crystal  space group  case  functional  remark  result
Ga3As2Sb  Cmc2_1  (110) slab, 12.1 Å slab  PBEsol  -  E_vac − E_CBM 3.94 eV
ordered InTe0.5Se0.25S0.25  R3m  Bi-for-Te substitution (site 1 of 2), sublattice concentration 1/8  optPBE-vdW  -  energy of substitution 1.31 eV
Ta2NbWS8  P-6m2  neutral Nb-on-Ta antisite defect, 36-atom cell, μ_i = μ_i(pure element)  PET-MAD-S 1.6 (machine-learned potential)  doubtful: it includes the strain energy of another functional's geometry  ΔE_f -0.02 eV
NiPtAl2O8  Pmmm  -  r²SCAN  -  electronic density of states near the Fermi level (within about 0.4 eV) 0.476 states/eV per atom